First-principles data

Calculations on thermal ABC-type ALD of Al3Sc (A = ScBr3, B = Al(CH3)3, C = H2) on Al/Sc-terminated Al3Sc(111) (doses: 10 Pa for 2 s then 100 Pa for 10 s then 100 Pa for 10 s, with 5 s purges) with a mean-field microkinetic model on rev-vdW-DF2 (worse than guessing on published processes) (remark: this model missed its lab check; saturation is unsure, as dense layers rebuild the surface; no growth of Al3Sc, with solid C favoured; that may be false, as this functional puts deposition too far uphill; not yet steady; growth may be false, as a reactant would probably just condense) yield a net number of Al atoms deposited per unit area per cycle at 100 °C of 0.33 atoms/nm², a net number of Sc atoms deposited per unit area per cycle at 100 °C of 0.00 atoms/nm², a net number of Al atoms deposited per unit area per cycle at 200 °C of 0.054 atoms/nm² and a net number of Sc atoms deposited per unit area per cycle at 200 °C of 0.018 atoms/nm².